Relaxed structures from a DFT study of Au on Ga's site at the perfect screw dislocation in GaAs (F-43m)

They can include metastable forms and reference structures, such as a clean host or a free molecule. Learned potentials proposed many of the starting structures, and made any amorphous part.

The defect in the dipole's cell (As288AuGa287, charge -1, net moment 1 μB), relaxed in r2SCAN:
576
Lattice="21.2493 -19.6576 2.0034 20.655 19.6576 -2.0062 0 0 16.0337" pbc="T T T"
Ga 30.106 10.233 -0.964
Ga 13.842 6.891 -0.68
As 13.845 9.342 -0.749
As 27.775 9.47 -0.747
As 25.465 6.183 -0.559
Ga 16.158 10.177 -0.597
Ga 23.126 10.261 -0.562
As 16.156 12.63 -0.558
Ga 25.43 13.56 -0.587
As 18.513 6.121 -0.505
Ga 20.824 6.963 -0.485
As 20.812 9.419 -0.526
As 23.116 12.718 -0.501
Ga 18.463 13.473 -0.469
Ga 18.543 3.669 -0.362
As 18.442 15.927 -0.318
Ga 20.738 16.783 -0.289
Ga 40.713 0.395 0.041
As 20.659 19.232 -0.02
Ga 5.787 0.486 0.114
Ga 14.122 -2.954 0.378
Ga 27.957 -2.823 0.434
Ga 30.003 0.528 0.361
As 5.688 2.926 0.384
Ga 35.968 3.597 0.448
As 33.665 2.72 0.626
Ga 8.003 3.703 0.616
As 11.853 -3.881 0.693
As 8.01 6.168 0.725
As 30.398 -6.958 0.809
Ga 11.811 -6.297 0.775
Ga 31.287 6.95 0.917
As 10.338 9.411 0.968
As 31.291 9.411 0.99
As 9.46 -6.968 1.125
Ga 32.727 -6.203 1.148
Ga 10.33 6.952 1.054
As 28.94 6.252 1.223
Ga 12.67 10.183 1.209
As 32.655 -3.776 1.273
As 12.727 2.786 1.326
Ga 28.953 3.827 1.298
Ga 26.616 10.282 1.3
As 15.02 6.09 1.371
As 17.327 9.377 1.426
As 24.297 9.455 1.426
As 26.616 12.744 1.37
Ga 14.981 13.453 1.431
Ga 7.04 -2.765 1.532
Ga 15.033 3.633 1.517
As 21.993 6.154 1.527
Ga 17.335 6.922 1.475
Ga 24.305 6.998 1.454
Ga 19.638 10.217 1.479
As 19.627 12.672 1.531
Ga 21.935 13.515 1.528
As 4.74 -3.638 1.591
Ga 34.96 -2.964 1.61
As 26.662 2.906 1.579
As 10.711 -0.566 1.658
As 19.713 2.848 1.678
Ga 22.017 3.697 1.666
As 21.9 15.967 1.688
Ga 12.945 0.371 1.914
Ga 26.608 0.435 1.891
As 17.503 -0.455 2.018
As 34.837 -0.516 1.955
As 24.338 -0.4 1.974
Ga 37.169 0.348 2.034
Ga 2.28 0.441 2.01
Ga 19.797 0.401 1.964
As 6.956 -0.33 2.098
As 20.001 -16.811 2.302
Ga 22.303 -15.955 2.312
As 22.19 -3.694 2.274
Ga 17.569 -2.906 2.268
Ga 24.496 -2.843 2.305
As 22.281 -13.501 2.444
As 19.919 -6.992 2.435
Ga 22.229 -6.146 2.433
As 15.268 -3.753 2.4
As 37.154 2.798 2.403
Ga 4.535 3.738 2.405
Ga 17.62 -12.75 2.497
Ga 24.593 -12.659 2.513
As 17.617 -10.29 2.544
As 24.592 -10.202 2.537
Ga 19.93 -9.448 2.488
Ga 15.279 -6.207 2.537
As 29.242 -3.567 2.466
As 15.305 -13.592 2.601
As 26.911 -6.896 2.575
Ga 10.611 -2.912 2.612
Ga 26.906 -9.348 2.663
Ga 29.233 -6.023 2.719
As 9.176 3.016 2.717
Ga 12.965 -9.478 2.764
As 12.968 -7.028 2.775
Ga 32.475 3.63 2.769
As 32.477 6.099 2.849
Ga 30.049 0.609 2.977
Ga 30.112 10.248 3.046
Ga 9.075 0.612 3.066
As 11.524 6.114 3.127
As 33.921 -7.029 3.189
Ga 8.289 -6.098 3.193
Ga 11.524 3.647 3.224
As 30.122 3.026 3.266
Ga 13.844 6.92 3.332
Ga 27.784 7.008 3.284
As 13.835 9.378 3.263
As 27.784 9.465 3.276
As 8.315 -3.627 3.365
Au 31.574 -2.901 3.356
Ga 16.155 10.191 3.413
Ga 23.123 10.253 3.446
Ga 25.426 13.551 3.414
As 18.507 6.11 3.502
As 25.468 6.187 3.452
Ga 20.818 6.956 3.521
As 20.81 9.412 3.481
As 16.147 12.645 3.451
As 23.114 12.709 3.505
Ga 18.456 13.484 3.543
As 36.219 -3.753 3.582
As 16.22 2.808 3.58
Ga 18.532 3.655 3.647
Ga 25.493 3.731 3.568
Ga 38.516 -2.91 3.701
Ga 3.543 -2.831 3.654
As 23.188 2.886 3.688
As 18.427 15.94 3.696
Ga 20.725 16.791 3.725
As 27.901 -0.325 3.87
As 38.445 -0.457 3.964
As 3.385 -0.392 3.996
As 20.962 -0.425 3.992
Ga 16.264 0.37 3.961
Ga 23.243 0.435 3.962
Ga 40.737 0.4 4.011
As 20.633 19.24 4.003
As 13.935 -0.482 4.065
Ga 33.823 0.329 4.116
Ga 5.652 0.444 4.078
As 23.481 -16.768 4.291
Ga 18.811 -16.01 4.338
As 18.736 -3.729 4.285
Ga 21.037 -2.875 4.251
Ga 18.761 -6.182 4.433
As 25.702 -3.633 4.364
Ga 14.077 -2.927 4.385
Ga 28.027 -2.77 4.363
As 5.71 2.913 4.393
As 18.795 -13.55 4.479
As 25.767 -13.465 4.522
Ga 21.108 -12.701 4.457
As 21.103 -10.243 4.494
Ga 23.419 -9.398 4.524
As 16.452 -7.023 4.526
As 23.413 -6.941 4.46
Ga 25.73 -6.089 4.537
As 31.603 -0.592 4.461
Ga 35.971 3.625 4.472
Ga 16.456 -9.478 4.565
Ga 14.143 -12.765 4.651
Ga 28.081 -12.635 4.689
As 14.145 -10.312 4.717
As 28.087 -10.18 4.688
As 11.743 -3.662 4.678
As 33.672 2.772 4.672
Ga 7.998 3.842 4.674
As 7.99 6.265 4.747
As 30.424 -6.91 4.8
Ga 11.758 -6.147 4.775
Ga 30.412 -9.371 4.908
Ga 31.284 6.937 4.919
As 10.341 9.434 4.97
As 31.288 9.4 4.992
As 9.451 -6.945 5.141
Ga 10.335 6.974 5.055
Ga 32.778 -6.22 5.174
Ga 12.669 10.2 5.244
As 32.91 -3.81 5.301
As 28.961 6.166 5.25
Ga 26.605 10.289 5.305
As 12.721 2.736 5.363
Ga 28.96 3.698 5.37
As 15.015 6.071 5.374
As 17.327 9.373 5.429
As 24.293 9.449 5.435
As 26.6 12.742 5.38
Ga 7.059 -2.807 5.505
Ga 15.03 3.607 5.532
As 21.988 6.155 5.534
Ga 17.331 6.915 5.482
Ga 24.3 6.991 5.463
Ga 19.64 10.215 5.485
As 19.633 12.673 5.534
Ga 14.987 13.446 5.458
Ga 21.943 13.52 5.533
As 4.746 -3.653 5.59
As 26.643 2.923 5.592
Ga 35.142 -2.955 5.652
Ga 9.039 0.56 5.671
As 19.712 2.848 5.682
Ga 22.017 3.7 5.668
As 21.913 15.976 5.689
Ga 19.781 0.398 5.939
Ga 26.749 0.48 5.858
As 17.498 -0.464 5.964
As 35.144 -0.5 5.967
As 6.832 -0.386 6.027
As 24.441 -0.38 5.982
Ga 37.375 0.383 6.038
Ga 12.849 0.33 6.128
Ga 2.272 0.44 6.055
As 20.005 -16.809 6.304
Ga 22.306 -15.959 6.313
As 22.213 -3.682 6.289
Ga 17.56 -2.911 6.261
Ga 24.522 -2.827 6.316
As 22.288 -13.503 6.449
As 19.929 -6.982 6.448
Ga 22.242 -6.137 6.443
As 15.26 -3.762 6.38
As 37.198 2.818 6.404
Ga 4.53 3.734 6.387
Ga 17.626 -12.737 6.508
Ga 24.599 -12.656 6.52
As 24.595 -10.202 6.543
Ga 19.937 -9.438 6.499
Ga 15.276 -6.215 6.531
As 29.253 -3.628 6.534
As 15.313 -13.571 6.621
As 17.623 -10.278 6.557
As 26.911 -6.914 6.582
As 9.17 2.875 6.647
Ga 12.96 -9.483 6.738
Ga 26.914 -9.37 6.664
As 12.958 -7.028 6.722
Ga 29.236 -6.081 6.743
Ga 10.607 -3.013 6.825
Ga 32.434 3.637 6.801
As 32.458 6.105 6.865
As 31.655 -0.553 6.995
Ga 31.598 -2.993 7.148
As 10.694 -0.587 7.08
As 11.508 6.109 7.126
Ga 30.106 10.233 7.052
Ga 8.267 -6.106 7.213
Ga 11.479 3.647 7.195
As 33.917 -7.006 7.25
Ga 13.842 6.89 7.333
Ga 27.773 7.021 7.261
As 13.847 9.343 7.261
As 27.775 9.468 7.269
As 8.27 -3.649 7.405
As 30.123 2.872 7.357
Ga 16.161 10.175 7.422
Ga 25.431 13.559 7.43
As 18.514 6.12 7.51
As 25.467 6.181 7.459
Ga 20.825 6.962 7.531
As 20.814 9.418 7.49
Ga 23.126 10.26 7.454
As 16.161 12.628 7.461
As 23.116 12.718 7.516
As 16.244 2.812 7.594
Ga 25.487 3.724 7.605
Ga 18.467 13.473 7.551
As 36.263 -3.763 7.654
Ga 38.543 -2.906 7.748
Ga 3.56 -2.824 7.655
As 23.178 2.886 7.693
Ga 18.543 3.668 7.653
As 18.459 15.927 7.715
Ga 20.751 16.784 7.737
Ga 33.818 0.331 7.901
Ga 23.23 0.434 7.935
As 38.454 -0.458 8.036
As 3.484 -0.38 8.009
As 20.933 -0.421 7.983
As 27.789 -0.385 7.964
Ga 16.428 0.377 7.963
As 20.663 19.234 7.998
As 14.185 -0.505 8.052
Ga 40.731 0.404 8.054
Ga 5.787 0.486 8.13
As 23.473 -16.766 8.302
Ga 18.837 -15.986 8.346
As 18.722 -3.722 8.289
Ga 21.026 -2.87 8.252
Ga 18.752 -6.177 8.44
As 25.71 -3.652 8.379
Ga 14.119 -2.955 8.393
Ga 28.034 -2.811 8.442
Ga 29.987 0.563 8.376
As 5.688 2.925 8.4
As 18.811 -13.534 8.485
As 25.766 -13.468 8.534
Ga 21.12 -12.693 8.462
As 21.111 -10.239 8.501
Ga 23.425 -9.398 8.533
As 16.439 -7.015 8.535
As 23.416 -6.944 8.47
Ga 25.733 -6.105 8.548
Ga 35.98 3.612 8.464
Ga 16.446 -9.473 8.574
As 33.676 2.742 8.644
Ga 8.003 3.701 8.631
Ga 14.128 -12.749 8.663
Ga 28.074 -12.622 8.733
As 14.124 -10.285 8.726
As 28.081 -10.173 8.716
As 11.851 -3.882 8.708
As 8.01 6.166 8.741
As 30.411 -6.932 8.827
Ga 11.81 -6.297 8.791
Ga 30.415 -9.395 8.928
Ga 31.286 6.954 8.934
As 10.337 9.404 8.983
As 31.29 9.414 9.007
As 9.459 -6.968 9.14
Ga 10.331 6.945 9.069
Ga 32.721 -6.136 9.203
As 28.939 6.257 9.246
Ga 12.67 10.171 9.217
As 32.707 -3.655 9.313
As 12.726 2.784 9.34
Ga 28.954 3.834 9.328
Ga 26.616 10.281 9.317
As 15.022 6.082 9.381
As 17.329 9.373 9.443
As 24.298 9.454 9.443
As 26.617 12.743 9.386
Ga 14.984 13.445 9.45
Ga 7.039 -2.766 9.548
Ga 15.033 3.628 9.53
As 21.993 6.154 9.543
Ga 17.335 6.918 9.491
Ga 24.305 6.997 9.47
Ga 19.641 10.214 9.496
As 19.63 12.669 9.549
Ga 21.937 13.514 9.546
As 4.739 -3.638 9.608
Ga 35.036 -2.929 9.623
As 26.664 2.905 9.6
As 10.709 -0.567 9.674
As 19.712 2.849 9.694
Ga 22.016 3.697 9.682
As 21.906 15.966 9.712
Ga 12.944 0.37 9.929
Ga 26.607 0.432 9.914
As 17.502 -0.455 10.034
As 34.897 -0.483 9.959
As 24.337 -0.397 9.993
Ga 2.283 0.44 10.028
Ga 19.796 0.401 9.979
Ga 37.219 0.372 10.044
As 6.954 -0.331 10.115
As 20.009 -16.804 10.317
Ga 22.31 -15.95 10.328
As 22.198 -3.692 10.288
Ga 17.566 -2.906 10.28
Ga 24.504 -2.839 10.318
Ga 22.234 -6.144 10.447
As 15.266 -3.753 10.414
As 37.17 2.814 10.418
Ga 4.533 3.733 10.422
As 22.286 -13.496 10.46
Ga 17.625 -12.743 10.513
Ga 24.597 -12.657 10.529
Ga 19.934 -9.444 10.504
As 19.922 -6.988 10.45
As 15.311 -13.581 10.617
As 17.62 -10.284 10.56
As 24.596 -10.2 10.554
As 26.914 -6.899 10.602
Ga 15.278 -6.206 10.553
As 29.27 -3.619 10.597
Ga 10.61 -2.913 10.628
Ga 26.91 -9.353 10.682
As 9.174 3.013 10.733
Ga 12.965 -9.477 10.781
As 12.968 -7.027 10.791
Ga 29.248 -6.088 10.774
Ga 32.476 3.636 10.78
As 32.475 6.103 10.866
Ga 30.016 0.611 10.954
Ga 9.073 0.609 11.083
As 11.523 6.107 11.143
Ga 30.111 10.248 11.064
As 33.925 -7.037 11.201
Ga 8.289 -6.098 11.21
Ga 11.523 3.642 11.239
As 30.126 3.017 11.293
Ga 13.846 6.905 11.342
Ga 27.781 7.011 11.304
As 13.84 9.36 11.267
As 27.783 9.468 11.295
As 8.314 -3.627 11.382
Ga 31.569 -2.913 11.372
Ga 16.155 10.184 11.428
Ga 25.428 13.55 11.431
As 18.506 6.109 11.519
As 25.467 6.188 11.469
Ga 20.818 6.954 11.537
As 20.811 9.41 11.498
Ga 23.123 10.252 11.463
As 16.15 12.639 11.466
As 23.116 12.708 11.522
As 36.224 -3.759 11.606
As 16.218 2.808 11.597
Ga 25.491 3.731 11.586
Ga 18.458 13.48 11.559
Ga 38.522 -2.91 11.728
Ga 3.547 -2.832 11.675
As 23.186 2.887 11.704
Ga 18.531 3.654 11.663
As 18.423 15.935 11.72
Ga 20.723 16.789 11.747
As 27.897 -0.335 11.901
As 38.455 -0.458 11.985
As 3.384 -0.394 12.016
As 20.958 -0.424 12.007
Ga 16.264 0.37 11.977
Ga 23.238 0.437 11.981
Ga 40.745 0.399 12.031
As 20.629 19.237 12.027
As 13.934 -0.482 12.081
Ga 5.65 0.441 12.096
Ga 33.888 0.359 12.105
As 23.481 -16.769 12.308
As 18.73 -3.729 12.297
Ga 21.028 -2.875 12.26
Ga 18.824 -16 12.354
Ga 18.759 -6.182 12.448
As 25.687 -3.638 12.385
Ga 14.076 -2.927 12.401
Ga 27.998 -2.777 12.443
As 31.652 -0.575 12.357
As 5.708 2.908 12.411
As 18.801 -13.543 12.495
As 25.762 -13.472 12.54
Ga 21.112 -12.698 12.474
As 21.104 -10.241 12.51
Ga 23.419 -9.399 12.542
As 16.45 -7.023 12.542
As 23.409 -6.942 12.477
Ga 35.98 3.627 12.488
Ga 16.455 -9.478 12.582
Ga 25.726 -6.096 12.561
Ga 14.143 -12.764 12.668
Ga 28.075 -12.65 12.707
As 14.144 -10.311 12.734
As 28.077 -10.2 12.709
As 11.743 -3.662 12.695
As 33.677 2.78 12.681
Ga 7.996 3.835 12.692
As 30.411 -6.967 12.844
Ga 11.758 -6.147 12.792
As 7.986 6.255 12.765
Ga 30.404 -9.419 12.936
Ga 31.281 6.936 12.937
As 10.338 9.409 12.996
As 31.287 9.399 13.01
Ga 10.333 6.956 13.076
As 9.451 -6.945 13.158
Ga 32.766 -6.304 13.198
Ga 12.674 10.157 13.249
As 32.799 -3.891 13.286
As 28.959 6.164 13.268
Ga 26.604 10.291 13.323
As 12.72 2.735 13.38
Ga 28.959 3.696 13.391
As 15.014 6.07 13.392
As 17.326 9.371 13.446
As 26.6 12.743 13.398
Ga 7.062 -2.808 13.523
Ga 15.03 3.607 13.549
Ga 17.33 6.913 13.499
Ga 24.298 6.992 13.48
As 24.293 9.449 13.452
Ga 19.64 10.214 13.501
Ga 14.981 13.439 13.468
Ga 21.943 13.518 13.55
As 4.75 -3.654 13.609
Ga 35.066 -2.969 13.627
As 26.64 2.923 13.609
As 21.987 6.155 13.551
As 19.633 12.671 13.551
Ga 9.039 0.559 13.689
As 19.711 2.848 13.7
Ga 22.015 3.7 13.686
As 21.914 15.974 13.706
Ga 26.743 0.483 13.888
As 17.496 -0.463 13.981
As 35.128 -0.518 13.981
As 6.832 -0.387 14.045
As 24.433 -0.38 13.997
Ga 19.779 0.398 13.957
Ga 12.85 0.331 14.145
Ga 2.269 0.437 14.076
Ga 37.368 0.366 14.055
As 20.006 -16.81 14.322
Ga 22.306 -15.961 14.331
As 22.189 -3.685 14.297
Ga 17.559 -2.911 14.277
Ga 24.488 -2.827 14.326
As 15.259 -3.762 14.396
As 37.19 2.804 14.421
Ga 4.526 3.729 14.405
As 22.285 -13.506 14.467
Ga 17.627 -12.738 14.525
Ga 24.596 -12.663 14.538
Ga 19.934 -9.441 14.516
As 19.922 -6.985 14.463
Ga 15.275 -6.216 14.548
Ga 22.234 -6.14 14.458
As 15.314 -13.571 14.638
As 17.621 -10.28 14.574
As 24.587 -10.21 14.561
As 26.896 -6.93 14.604
As 29.203 -3.649 14.574
Ga 26.905 -9.384 14.684
As 12.958 -7.028 14.739
As 9.17 2.873 14.667
Ga 12.959 -9.484 14.755
Ga 29.218 -6.107 14.772
Ga 10.61 -3.013 14.843
Ga 32.426 3.63 14.824
As 32.457 6.099 14.881
As 31.64 -0.625 14.958
As 10.695 -0.588 15.098
As 11.508 6.106 15.148
As 33.93 -7.063 15.248
Ga 8.268 -6.106 15.231
Ga 31.554 -3.064 15.189
Ga 11.48 3.645 15.216
Ga 27.772 7.023 15.277
As 8.273 -3.649 15.423
As 30.122 2.846 15.367
As 36.198 -3.77 15.647
As 16.243 2.815 15.614
Ga 25.484 3.726 15.621
Ga 3.561 -2.824 15.673
As 23.176 2.886 15.71
Ga 38.496 -2.916 15.752
Ga 33.784 0.299 15.913
As 3.484 -0.381 16.027
As 20.93 -0.421 16
As 27.785 -0.39 15.977
Ga 16.428 0.379 15.982
Ga 23.227 0.433 15.953
As 14.186 -0.504 16.07
As 38.43 -0.469 16.061
As 23.47 -16.77 16.321
As 18.718 -3.723 16.307
Ga 21.02 -2.871 16.27
Ga 18.831 -15.995 16.363
As 25.653 -3.661 16.374
As 18.805 -13.542 16.503
Ga 21.114 -12.7 16.48
As 21.104 -10.246 16.518
As 23.401 -6.952 16.485
Ga 18.749 -6.179 16.458
As 25.76 -13.474 16.552
Ga 16.444 -9.475 16.592
Ga 23.416 -9.404 16.551
As 16.437 -7.017 16.553
Ga 25.714 -6.11 16.565
Ga 14.127 -12.753 16.681
As 14.123 -10.288 16.743
As 28.07 -10.187 16.734
Ga 28.067 -12.632 16.751
Ga 30.401 -9.41 16.946
